DFT results

When tetragonal AZTS (Ag2ZnSnS4) (I-42m) is calculated with GGA-PBEsol, the formation energy per atom is -0.39 eV/atom.
We ran r²SCAN on tetragonal Co2CaGe2 (I4/mmm) and found that its computed VBM–CBM gap is 0.00 eV.
When C6H6Br2As2O (P-1) is calculated with HSE06+D3(BJ), the computed VBM–CBM gap is 1.39 eV.
When rhombohedral In2CdCs4Cl12 (R-3m) is calculated with r²SCAN, the formation energy per atom is -1.81 eV/atom.
We ran mBEEF on tetragonal GaNi7As2 (I4/mmm) (+1% isotropic strain within the (001) plane) and found that its near-Fermi-level density of states (DOS, window half-width ≈ 0.2 eV) is 0.446 states/eV per atom.
We ran HSE on trigonal MgSc2GeO5 (P3m1) and found that its computed Eg^dir is 3.493 eV and its median optical excitation energy is 7.760 eV.
When MgV2TaO6 (R3) is calculated with GGA-PBEsol, the atomic volume is 10.6 Å^3/atom.
We ran PET-MAD-S 1.6 (machine-learned potential) on rhombohedral Ca4SSe3 (R-3m) and found that its incompressibility is 53 GPa.
We ran vdW-DF-C09 on IrAgPtNiAl4 (Pmmm) and found that its computed VBM–CBM gap is 0.00 eV.
We ran rSCAN on orthorhombic NiRuMoW (Pmm2) (remark: doubtful: it includes the strain energy of another functional's geometry) and found that its formation energy per atom is 0.08 eV/atom.
When tetragonal Ni4PtRu2Mn (P4/mmm) is calculated with GGA-PBEsol, the G_VRH is 113.3 GPa, the VRH Young's modulus is 294.8 GPa, the elastic tensor component C11 is 353.3 GPa, the elastic tensor component C12 is 194.4 GPa, the elastic tensor component C13 is 200.8 GPa and the elastic tensor component C33 is 324.2 GPa.
When tetragonal CrLaCl2F4 (I4/mmm) (spins antiparallel between neighbouring (101) planes) is calculated with PBE0, the maximum site-projected spin moment is 2.578 μB.